DFT results

- amorphous SiO2 with 4.1 OH/nm², reaction O-H* + HfCp2Cl2 → O-Hf(C5H5)2Cl* + HCl (HfCp2Cl2 = dichlorobis(cyclopentadienyl)hafnium) at a full inhibitor layer of bis(dimethylamino)dimethylsilane (bound by SiMe2(NMe2)2 + H* → SiC4H12N* + C2H7N; 2.1 per nm²), less one molecule per cell,, A = 1.45 nm², P = 10 Pa: transition-state theory on ωB97M-V//r2SCAN+rVV10 (remark: not checked against measurements; one patch of a glass that a learned potential made; the reference layer relaxed to a lower form; the slab has a lower form; with estimated vibrations) log10(net TOF / s⁻¹) at 150 °C, without competing reactions -4.7, log10(net TOF / s⁻¹) at 250 °C, without competing reactions -4.2, log10(net TOF / s⁻¹) at 350 °C, without competing reactions -3.8
- amorphous Si3N4, surface groups: 4.3 NH2/nm² + 4.3 NH/nm², reaction N-H* + HfCp(NMe2)3 → N-Hf(C5H5)(NMe2)2* + HNMe2 (HfCp(NMe2)3 = (cyclopentadienyl)tris(dimethylamido)hafnium) at a full inhibitor layer of 2,2,6,6-tetramethyl-3,5-heptanedione (enol) (bound by Hthd + NH2* → C11H19O2* + NH3; 1.7 per nm²), less one molecule per cell,, A = 1.16 nm², P = 10 Pa: transition-state theory on rev-vdW-DF2//r2SCAN+rVV10 (remark: not checked against measurements; its edge-sharing tetrahedra may be unusually reactive; one patch of a glass that a learned potential made; the reference layer relaxed to a lower form; the slab has a lower form; with estimated vibrations) log10(net TOF / s⁻¹) at 150 °C, without competing reactions -8.4, log10(net TOF / s⁻¹) at 250 °C, without competing reactions -7.8, log10(net TOF / s⁻¹) at 350 °C, without competing reactions -7.3
- clean Mo(110), reaction MoO2Cl2 → MoO2Cl2* (between the inhibitors) at a full inhibitor layer of butanal (bound by butanal → C4H7O* + ½ H2; 5.9 per nm²), A = 1.54 nm², P = 10 Pa: transition-state theory on optB88-vdW//r2SCAN+rVV10 (remark: not checked against measurements; from a constrained structure, not a true saddle; other bonds change too; the adsorbed precursor is ionized, so this holds only at about one per cell; the top may be a constrained point on the way into the layer; with estimated vibrations) log10(net TOF / s⁻¹) at 250 °C, without competing reactions -7.3, log10(net TOF / s⁻¹) at 400 °C, without competing reactions -6.1, log10(net TOF / s⁻¹) at 550 °C, without competing reactions -7.1
- amorphous Al2O3 with 7.2 OH/nm², reaction [C6H6N]* + Mo(CO)6 → [C6H6N]Mo(CO)5* + CO at a full inhibitor layer of aniline (bound by aniline + OH* → C6H6N* + H2O; 4.5 per nm²), A = 1.11 nm², P = 10 Pa: transition-state theory on r2SCAN+rVV10 (remark: not checked against measurements; from a constrained structure, not a true saddle; one patch of a glass that a learned potential made; the final products' energy is unknown; the slab has a lower form; with estimated vibrations) log10(net TOF / s⁻¹) at 150 °C, without competing reactions -70.1, log10(net TOF / s⁻¹) at 250 °C, without competing reactions -56.8, log10(net TOF / s⁻¹) at 350 °C, without competing reactions -47.7
- clean W(110), reaction HfCp2Cl2 → Hf(C5H5)2Cl* + Cl* (HfCp2Cl2 = dichlorobis(cyclopentadienyl)hafnium) at a full inhibitor layer of butanethiol (bound by BuSH → C4H9* + S* + ½ H2; 2.7 per nm²), less one molecule per cell,, A = 1.48 nm², P = 10 Pa: transition-state theory on optB88-vdW//r2SCAN+rVV10 (remark: not checked against measurements; other bonds change too; the inhibitors move aside, over an unknown barrier; the product can fall back, so it assumes a further step that takes 1 s; with estimated vibrations) log10(net TOF / s⁻¹) at 150 °C, without competing reactions -3.0, log10(net TOF / s⁻¹) at 250 °C, without competing reactions -5.3, log10(net TOF / s⁻¹) at 350 °C, without competing reactions -6.8
- O-terminated TiN(111) with 1 ML O on the sites of the next N layer and H on 1/3 of the O atoms, reaction C5H13O3Si* + H* → C5H14O3Si at a full inhibitor layer of trimethoxy(propyl)silane (bound by Si(nPr)(OMe)3 + H* → SiC5H13O2* + CH4O; 1.8 per nm²), lateral cell area: 1.62 nm²: transition-state theory on rev-vdW-DF2//r2SCAN+rVV10 (remark: r2SCAN+rVV10 missed its lab check on layers' densities and losses; with estimated vibrations) log10(net TOF / s⁻¹) at 150 °C, without competing reactions -17.0, log10(net TOF / s⁻¹) at 250 °C, without competing reactions -9.9, log10(net TOF / s⁻¹) at 350 °C, without competing reactions -5.1, log10(net TOF / s⁻¹) at 450 °C, without competing reactions -1.7
- clean Ru(0001), reaction HfCl4 → HfCl3* + Cl* at a full inhibitor layer of ethanol (bound by EtOH → C2H5O* + ½ H2; 5.7 per nm²), A = 1.57 nm², P = 10 Pa: transition-state theory on rev-vdW-DF2//r2SCAN+rVV10 (remark: not checked against measurements; a higher saddle may lie on the way; from a constrained structure, not a true saddle; the inhibitors move aside, over an unknown barrier; the top may be a constrained point on the way into the layer; with estimated vibrations) log10(net TOF / s⁻¹) at 150 °C, without competing reactions -5.5, log10(net TOF / s⁻¹) at 250 °C, without competing reactions -4.6, log10(net TOF / s⁻¹) at 350 °C, without competing reactions -3.9
- dimerized Si(100)-(2×1) surface saturated with one H atom per dimer atom, reaction Hacac → C5H8O2* (in which the surface's Si-Si bond parts; Hacac = acetylacetone (enol)), A = 1.18 nm², P = 10 Pa: transition-state theory on optB88-vdW//r2SCAN+rVV10 (remark: r2SCAN+rVV10 missed its lab check on sticking probabilities; the product can fall back, so it assumes a further step that takes 1 s; with estimated vibrations) log10(net TOF / s⁻¹) at 150 °C, without competing reactions -12.8, log10(net TOF / s⁻¹) at 250 °C, without competing reactions -10.5, log10(net TOF / s⁻¹) at 350 °C, without competing reactions -9.0, log10(net TOF / s⁻¹) at 450 °C, without competing reactions -8.8
- clean Cu(111), reaction Hf(OiPr)4 → C12H27HfO4* + H* (by C-H scission; Hf(OiPr)4 = tetraisopropoxohafnium) at a full inhibitor layer of aniline (bound by aniline → C6H6N* + ½ H2; 5.4 per nm²), less one molecule per cell,, A = 1.48 nm², P = 10 Pa: transition-state theory on optB88-vdW//r2SCAN+rVV10 (remark: not checked against measurements; assumes that the H is carried off; with estimated vibrations) log10(net TOF / s⁻¹) at 150 °C, without competing reactions -12.7, log10(net TOF / s⁻¹) at 250 °C, without competing reactions -11.1, log10(net TOF / s⁻¹) at 350 °C, without competing reactions -9.9
- amorphous TiO2 with 4.1 OH/nm², reaction [C2H3O2]* + MoO2Cl2 → Cl* + [C2H3O2]MoO2Cl* at a full inhibitor layer of acetic acid (bound by AcOH + OH* → C2H3O2* + H2O; 4.1 per nm²), less one molecule per cell,, A = 1.46 nm², P = 10 Pa: transition-state theory on rev-vdW-DF2//r2SCAN+rVV10 (remark: not checked against measurements; from a constrained structure, not a true saddle; one patch of a glass that a learned potential made; the product can fall back, so it assumes a further step that takes 1 s; with estimated vibrations) log10(net TOF / s⁻¹) at 250 °C, without competing reactions -9.5, log10(net TOF / s⁻¹) at 400 °C, without competing reactions -10.5, log10(net TOF / s⁻¹) at 550 °C, without competing reactions -11.1
- amorphous HfO2 with 6.7 OH/nm², reaction [I]* + HfCp(NMe2)3 → NMe2* + [I]Hf(C5H5)(NMe2)2 (HfCp(NMe2)3 = (cyclopentadienyl)tris(dimethylamido)hafnium) at a full inhibitor layer of iodoethane (bound by EtI → C2H5* + I*; 1.7 per nm²), less one molecule per cell,, A = 1.19 nm², P = 10 Pa: transition-state theory on optB88-vdW//r2SCAN+rVV10 (remark: not checked against measurements; in the adsorbed product the ligand only bridges to the surface; one patch of a glass that a learned potential made; other bonds change too; with estimated vibrations) log10(net TOF / s⁻¹) at 150 °C, without competing reactions -8.3, log10(net TOF / s⁻¹) at 250 °C, without competing reactions -5.6, log10(net TOF / s⁻¹) at 350 °C, without competing reactions -5.3
- OH-terminated wz-CoO(0001), 5.7 bridge-bonded OH per nm², a model for cobalt's native oxide, reaction Ru(EtCp)2 → C14H17Ru* + H* (by C-H scission; Ru(EtCp)2 = bis(ethylcyclopentadienyl)ruthenium) at a full inhibitor layer of butanethiol (bound by BuSH + OH* → C4H9S* + H2O; 5.7 per nm²), A = 1.40 nm², P = 10 Pa: transition-state theory on optB88-vdW//r2SCAN+rVV10 (remark: not checked against measurements; from a constrained structure, not a true saddle; the final products' energy is unknown; this method nearly closes the oxide's gap; with estimated vibrations) log10(net TOF / s⁻¹) at 150 °C, without competing reactions -73.0, log10(net TOF / s⁻¹) at 250 °C, without competing reactions -59.3, log10(net TOF / s⁻¹) at 350 °C, without competing reactions -49.9